Calculated properties

- the aqueous cleavage of the Ge-H bond of GeH(GeH3)2-H (a cluster model of germanium) by OH⁻, 1 further explicit water, etchant at 1 mol/L, direct path with no adduct: ωB97M-V/SMD//B3LYP-D4 (remark: this method missed its lab check; with so few waters the separated reactants lie too high, so the etchant seems too reactive; ωB97M-V's barriers for Ge and SiGe are far above those from measured etch rates) ΔG‡(25 °C, largest rise from reactants or any earlier minimum) 99.8 kJ mol⁻¹, log10 of the per-bond transition state theory rate in s⁻¹ at 25 °C in 1 M etchant -4.7, Eyring log(k_2/M⁻¹ s⁻¹) per bond at 25 °C and infinite dilution -4.7
- the aqueous cleavage of the Si-H bond of Si(GeH3)F2-H (a cluster model of SiGe) by water, 3 further explicit waters, in pure water, associative path: r2SCAN-D4/SMD//B3LYP-D4 (remark: this method missed its lab check) ΔG‡(25 °C, largest rise from reactants or any earlier minimum) 41.2 kJ mol⁻¹, common logarithm of the transition-state theory (TST) rate per bond per second in pure water at 25 °C 5.6